Calculated properties

When BrGaS [Pmn21] is calculated with PBEsol+D3(BJ), the electron band mass is 0.32 m₀. We ran HISS on ordered SrPb2Te0.5Se2.5 [C2/m] and found that its electron band mass is 0.22 m₀.